DFT results

Ru-Co-Al compound Ru7CoAl8 (Cmmm), V_Al[0] (next to 8 Ru), 32-atom simulation cell, with respect to the elemental phases by r2SCAN+rVV10 -> formation energy E_f 4.80 eV
Ti-Mo-Al compound Ti4MoAl3 (Cm), Mo_Al[0] (next to 4 Al, 2 Mo and 6 Ti), 32-atom simulation cell, with respect to the elemental phases by LDA (remark: doubtful: it includes the strain energy of another functional's geometry) -> formation energy E_f 0.88 eV
Ti-Ru-Al compound TiRu3Al2 (P4/mmm), Al_Ru[0] (next to 8 Al), 24-atom simulation cell, with respect to the elemental phases by optB88-vdW (remark: doubtful: it includes the strain energy of another functional's geometry) -> formation energy E_f 0.33 eV
strontium platinum palladium phosphide Sr4PtPd5P6 (Immm), V_Pd[0] (site 3 of 3), 32-atom simulation cell, with respect to the elemental phases by optB88-vdW (remark: doubtful: it includes the strain energy of another functional's geometry) -> formation energy E_f 0.93 eV
Zr-Mo-Rh compound Zr3MoRh2 (P4/mmm), V_Rh[0], 24-atom simulation cell, with respect to the elemental phases by rVV10 (remark: doubtful: it includes the strain energy of another functional's geometry) -> formation energy E_f 2.52 eV
Fe5CoPt2 (I4/mmm), neutral Co vacancy, 32-atom cell, from the pure elements by PBEsol -> formation energy E_f 1.80 eV
Ba2GaAsP (Pmmn), Ga_As[0], 30-atom simulation cell, with respect to the elemental phases by SCAN+rVV10 (remark: doubtful: it includes the strain energy of another functional's geometry) -> formation energy E_f 2.28 eV
Nb-Cr compound Nb2Cr (I4/mmm), H_i[0], 27-atom simulation cell, Cr-rich chemical potentials by PBEsol -> formation energy E_f -0.36 eV
Rh-Co compound RhCo3 (P63/mmc), H_i[0], 24-atom simulation cell, Co-rich chemical potentials by PBEsol -> formation energy E_f -0.13 eV
Zr-Ir-In compound Zr2Ir3In2 (R-3m), V_Ir[0] (11-fold site), 28-atom simulation cell, with respect to the elemental phases by r2SCAN -> formation energy E_f 2.14 eV
InGaPAs (P2), neutral In-on-As antisite (site 2 of 2), 24-atom cell, from the pure elements by r2SCAN+D4 (remark: doubtful) -> formation energy E_f 2.33 eV
Mg-Cu-Ga compound Mg6CuGa2 (P-62m), Ga_Mg[0] (12-fold site), 27-atom simulation cell, with respect to the elemental phases by PBEsol -> formation energy E_f -0.17 eV
Ni-Cu-Al compound Ni3CuAl4 (Pmmm), Ni_Cu[0], 32-atom simulation cell, with respect to the elemental phases by LDA (remark: doubtful: it includes the strain energy of another functional's geometry) -> formation energy E_f -0.79 eV
ordered Ta0.25Nb0.75C (Pm-3m), V_Nb[0], 32-atom simulation cell, with respect to the elemental phases by PBEsol (remark: doubtful) -> formation energy E_f 5.05 eV
rubidium magnesium antimonide RbMg4Sb3 (P4/mmm), Cu_i[0], 32-atom simulation cell, with respect to the elemental phases by PBEsol -> formation energy E_f 1.20 eV
ZrTiCSe (P63mc), Ti_Zr[0], 32-atom simulation cell, with respect to the elemental phases by PET-MAD-S 1.6 (machine-learned potential) -> formation energy E_f 0.45 eV
Hf2CSn (R-3m), neutral Hf interstitial, 28-atom cell, from the pure elements by r2SCAN -> formation energy E_f 4.58 eV
copper(II) pyroarsenate (C2/c), V_O[0] (site 3 of 4), 44-atom simulation cell, with respect to the elemental phases by PBEsol (remark: not the ground state; doubtful) -> formation energy E_f 1.44 eV
Sr-Pt-Zn-In compound Sr2Pt4Zn3In (P-4m2), In_Sr[0], 30-atom simulation cell, with respect to the elemental phases by OFR2 (remark: doubtful: it includes the strain energy of another functional's geometry) -> formation energy E_f 2.29 eV
Mg-Ga-Sn compound Mg5GaSn (P4/mmm), Ga_Sn[0], 28-atom simulation cell, with respect to the elemental phases by PBEsol -> formation energy E_f 0.31 eV
ordered Ga0.875Al0.125P (Pm), V_Ga[0] (site 3 of 5), 32-atom simulation cell, with respect to the elemental phases by HSE06 (remark: doubtful: it includes the strain energy of another functional's geometry) -> formation energy E_f 5.11 eV
Na-Au-Sn compound Na2AuSn3 (P63/mmc), Au_Na[0] (6-fold site), 24-atom simulation cell, with respect to the elemental phases by mBEEF (remark: doubtful: it includes the strain energy of another functional's geometry) -> formation energy E_f 1.37 eV
InGa7N7As (Pm), V_N[0] (site 5 of 7), 32-atom simulation cell, with respect to the elemental phases by HSE06 (remark: doubtful: it includes the strain energy of another functional's geometry) -> formation energy E_f 3.49 eV
cesium gadolinium manganese selenide CsGdMnSe3 (Cmcm), V_Se[0] (next to 2 Mn), 36-atom simulation cell, with respect to the elemental phases by MACE-MPA-0 (machine-learned potential) (remark: not the ground state) -> formation energy E_f 3.51 eV